Simulation summary

ferroelectric orthorhombic hafnium(IV) oxide, hydrogen interstitial, total magnetic moment 1 μB for q = 0 and 0 μB for q = -1, metastable configuration at q = 0
functional: r2SCAN + one-dimensional multiphonon theory with HSE06 coupling
remark: one charge is never the lowest (negative U); from an extrapolated curve; such values missed their lab check badly, and real capture can be far faster
electron-capture cross section of the 0 charge state at 300 K, direct multiphonon process: 5.6e-16 cm²

wurtzite gallium mononitride, vacancy–manganese defect pair (V(Ga)–Mn(Ga)), overall spin moment 4 μB when the defect charge is +1, 5 μB when it is 0
functional: HSE06 + one-dimensional multiphonon theory
remark: the spin is unsure; a lower electronic state was found; from an extrapolated curve; such values missed their lab check badly, and real capture can be far faster
hole-capture cross section of the 0 charge state at 300 K, direct multiphonon process: 1e-14 cm²
hole-capture cross section of the 0 charge state at 150 K, direct multiphonon process: 1.3e-14 cm²
hole-capture cross section of the 0 charge state at 450 K, direct multiphonon process: 9.8e-15 cm²
hole capture coefficient C_p at 300 K by direct multiphonon capture, initial charge state 0: 1e-07 cm³/s
thermal activation energy of σ_p near 300 K, hole capture by the defect in charge state 0: -0.01 eV

4H-carborundum, titanium interstitial, overall spin moment 3 μB when the defect charge is +1, 2 μB when it is 0
functional: HSE06 + one-dimensional multiphonon theory
remark: the spin is unsure; from an extrapolated curve; such values missed their lab check badly, and real capture can be far faster
electron-capture cross section of the +1 charge state at 300 K, direct multiphonon process: 1.3e-14 cm²
electron-capture cross section of the +1 charge state at 150 K, direct multiphonon process: 2.6e-14 cm²
electron-capture cross section of the +1 charge state at 450 K, direct multiphonon process: 9.2e-15 cm²
C_n (300 K, direct multiphonon capture, defect charge q = +1 before capture): 2.6e-07 cm³/s
apparent activation energy for thermally activated electron capture, from σ_n(T) near 300 K, capture at charge +1: -0.02 eV

β-trisilicon tetranitride (space group P63/m), arsenic on the silicon site, total magnetic moment 1 μB for q = 0 and 0 μB for q = -1, metastable configuration at q = 0
functional: DD-r2SCAN + one-dimensional multiphonon theory with HSE06 coupling
remark: it has rearranged away from the named sites; one charge is never the lowest (negative U); from an extrapolated curve; other routes probably dominate; near or past the s-wave limit, so it only shows fast capture; such values missed their lab check badly, and real capture can be far faster
hole-capture cross section of the -1 charge state at 300 K, direct multiphonon process: 5.4e-17 cm²

α-aluminum(III) oxide (space group R-3c), rhodium on the aluminum site, overall spin moment 1 μB when the defect charge is -3, 0 μB when it is -4
functional: DD-r2SCAN + one-dimensional multiphonon theory with HSE06 coupling
remark: one charge is never the lowest (negative U); an unsure charge correction; the repulsion is overstated; depends on where the coupling is taken; such values missed their lab check badly, and real capture can be far faster
electron-capture cross section of the -3 charge state at 300 K, direct multiphonon process: 2e-20 cm²

indium gallium zinc oxide (InGaZnO4) (space group P2/m), nitrogen interstitial, ordered-cation model, N↑ − N↓ equivalent to 2 μB at q = +1 and 1 μB at q = 0, q = +1 not in its lowest-energy configuration but a metastable one
functional: HISS + one-dimensional multiphonon theory with HSE06 coupling
remark: one charge is never the lowest (negative U); other routes probably dominate; such values missed their lab check badly, and real capture can be far faster
electron-capture cross section of the +1 charge state at 300 K, direct multiphonon process: 9.8e-15 cm²
hole-capture cross section of the 0 charge state at 300 K, direct multiphonon process: 7.1e-20 cm²

zincblende SiGe, palladium on the silicon site, atomically ordered alloy, net magnetization 1 μB/cell (q = +1), 0 μB/cell (q = 0)
functional: DD-r2SCAN + one-dimensional multiphonon theory with HSE06 coupling
remark: the same atoms are lower as another defect; the spin is unsure; from an extrapolated curve; near or past the s-wave limit, so it only shows fast capture; such values missed their lab check badly, and real capture can be far faster
hole-capture cross section of the 0 charge state at 300 K, direct multiphonon process: 1.7e-14 cm²

diamond cubic Si (space group Fd-3m), N on Si's site next to a vacancy of Si, net spin 0 μB at charge +1 and 1 μB at charge 0
functional: HSE06 + one-dimensional multiphonon theory
remark: from an extrapolated curve; such values missed their lab check badly, and real capture can be far faster
hole-capture cross section of the 0 charge state at 300 K, direct multiphonon process: 2.1e-14 cm²
hole-capture cross section of the 0 charge state at 150 K, direct multiphonon process: 3.1e-14 cm²
hole-capture cross section of the 0 charge state at 450 K, direct multiphonon process: 1.5e-14 cm²
hole capture coefficient C_p at 300 K by direct multiphonon capture, initial charge state 0: 3.2e-07 cm³/s
thermal activation energy of σ_p near 300 K, hole capture by the defect in charge state 0: -0.02 eV